Computed values

crystal & symmetry & case & method & remark & result \\
\hline
K₂HgSiSSe₃ & Cm, no. 8 & - & r²SCAN & - & energy of formation -0.9 eV/atom \\
BaTaSbO₆ & P312, no. 149 & - & DD-RSH-CAM & - & calculated smallest direct gap 5.987 eV; median energy of the optical transitions 12.48 eV \\
ZrTaAu₈ & P4/m, no. 83 & - & HSE & doubtful: it includes the strain energy of another functional's geometry & energy of formation -0.2 eV/atom \\
Mg₅RhAg & P4/mmm, no. 123 & - & GGA-PBEsol & - & energy of formation -0.2 eV/atom \\
Y₄SiO₈ & C2/m, no. 12 & - & r²SCAN & - & volume 14 Å³/atom \\
CdAsP & I2₁2₁2₁, no. 24 & - & HSE & - & calculated band gap 1.2 eV \\
TiVSn₂S₈ & P2/m, no. 10 & (001)-plane biaxial strain: -1% & HSE06+D3(BJ) & - & largest spin moment on one atom 1.054 μB \\
IrCo₂NiAl₄ & R3̄m, no. 166 & - & MACE-MPA-0 (machine-learned potential) & without LO-TO splitting & top optical phonon 341 cm-1 \\